At the DFT (r2SCAN) level, Li2CdGeO4 (Pmn21) shows a lattice thermal conductivity along a at 300 K by the Boltzmann equation in r2SCAN of 10.33 W/(m K), a lattice thermal conductivity along b at 300 K by the Boltzmann equation in r2SCAN of 4.25 W/(m K), a lattice thermal conductivity along c at 300 K by the Boltzmann equation in r2SCAN of 6.51 W/(m K), a free path beyond which half of the heat is carried at 300 K by the Boltzmann equation in r2SCAN of 60.6 nm, a mean lattice thermal conductivity with one isotope of each element at 300 K by the Boltzmann equation in r2SCAN of 7.21 W/(m K) and a share of the heat-carrying phonons' scattering that is by four-phonon collisions at 300 K by the Boltzmann equation in r2SCAN of 6.0 %.

According to DFT (r2SCAN), FeK3O3 (C2/m, monoclinic) has a density of 2.96 g/cm³, an energy above competing phases of 11 meV/atom and a cohesive energy of 3.87 eV/atom.

At the DFT (PBEsol) level, CuGa4Pt (P4/mmm, tetragonal) shows an energy of formation of -0.35 eV/atom.

At the DFT (r2SCAN) level, ordered Mg0.2Zn0.8Te (P3m1, trigonal) shows a lattice thermal conductivity in its best direction at 300 K by the Boltzmann equation in r2SCAN of 11.75 W/(m K).

According to Boltzmann equation in r²SCAN, with U's mass set to 183.8, Sr2ZnUO6 (P21/c) (temperature: 300, mass of: U, mass: 183.8) has a share of the lattice thermal conductivity that is tunnelling between modes at 300 K by the Boltzmann equation in r2SCAN, with one element's mass changed of 21.05 %, a share of the heat-carrying phonons' scattering that is by four-phonon collisions at 300 K by the Boltzmann equation in r2SCAN, with one element's mass changed of 8.8 %, a free path beyond which half of the heat is carried at 300 K by the Boltzmann equation in r2SCAN, with one element's mass changed of 9.4 nm, a lattice thermal conductivity along a at 300 K by the Boltzmann equation in r2SCAN, with one element's mass changed of 2.65 W/(m K), a lattice thermal conductivity along b at 300 K by the Boltzmann equation in r2SCAN, with one element's mass changed of 2.44 W/(m K) and a lattice thermal conductivity along c at 300 K by the Boltzmann equation in r2SCAN, with one element's mass changed of 2.73 W/(m K).

At the DFT (r2SCAN) level, Sc2Zn3Ga3 (Pmmm) shows a shear modulus of 62 GPa and a Young's modulus of 150 GPa.

According to HSE06 with spin-orbit coupling, Se3Sr (Pc, monoclinic) (plane: (1 0 -1), donors: 10, acceptors: 10, bias: 0.3, permittivity: 13.6) has a computed excess of its least direct gap over that gap of 0.04 eV and a density-of-states mass of the n side's electrons of 1.28 mₑ.

At the DFT (r2SCAN) level, Ir2LiTa (Fm-3m, cubic) (spin-restricted) shows a volume of 14.3 Å³/atom.

According to DFT (r2SCAN), the (010) surface of AgSbTe (Pnma) has a surface energy of 0.32 J/m2.

At the DFT (r2SCAN) level, Ge3V5 (I4/mcm, tetragonal) shows a shear modulus of 113 GPa and a Young's modulus of 268 GPa.

According to Boltzmann equation in the hybrid HSE06, with O's mass set to 32, GaO4TlZn (R3m, rhombohedral) (temperature: 300, grain: 20, mass of: O, mass: 32.0) has a mean lattice thermal conductivity at 300 K by the Boltzmann equation in HSE06, with one element's mass changed of 9.73 W/(m K), a lattice thermal conductivity in its best direction at 300 K by the Boltzmann equation in HSE06, with one element's mass changed of 11.04 W/(m K), a lattice thermal conductivity in its worst direction at 300 K by the Boltzmann equation in HSE06, with one element's mass changed of 7.09 W/(m K), a ratio of the best direction's lattice thermal conductivity to the worst's at 300 K by the Boltzmann equation in HSE06, with one element's mass changed of 1.56, a mean lattice thermal conductivity with one isotope of each element at 300 K by the Boltzmann equation in HSE06, with one element's mass changed of 9.78 W/(m K) and a mean width of the phonons, as a share of their frequency, at 300 K by the Boltzmann equation in HSE06, with one element's mass changed of 2.00 %.

According to PBEsol, on the structure from r²SCAN, of the electrons alone, at long wavelengths, Mn2O5Sr2 (Pbam, orthorhombic) has a refractive index in PBEsol of 2.947 and a birefringence in PBEsol of 0.102.